According to DFT (r2SCAN), Na3MoO3F3 (space group R3, #146) ((0001) in-plane biaxial strain of -4.5%) has a static permittivity of 5.5.
According to DFT (PBEsol), SrRuHgH6 (space group R3m, #160) has a static permittivity of 41.7.
According to DFT (PBEsol), LaAlS2 (space group Pmn2_1, #31) has a static permittivity of 27.6.
According to DFT (PBEsol), K2Rb2SeSO6 (space group P3m1, #156) has a static permittivity of 9.4.